First-principles data

With r²SCAN, we obtain for Pt4B (Ccce) a formation energy of -0.11 eV/atom.